First-principles data

Task: estimate the r2SCAN-D4//ωB97X-D3(BJ) result for the gas-phase silylation Mo((CH3)3CN)2(N(CH3)2)2 + Si2H6 → Mo((CH3)3CN)2(N(CH3)2)(SiH3) + SiH3N(CH3)2 (remark: not checked against measurements).
Answer: ΔrH(298 K) -7.4 kJ mol⁻¹

Task: estimate the r2SCAN-D4/SMD//B3LYP-D4 result for Si–H oxidation in Si(SiH3)(OH)2–H (Si cluster model) by H2O2(aq) (reactants plus 3 explicit H2O, etchant conc. 1 M, multistep oxidative route) (remark: this method missed its lab check).
Answer: overall free-energy barrier ΔG‡ (25 °C, largest climb from the reactants or any earlier minimum) 61.2 kJ mol⁻¹ and log10 of the reaction rate per bond in 1/s from the Eyring equation at 25 °C with 1 M etchant 2.1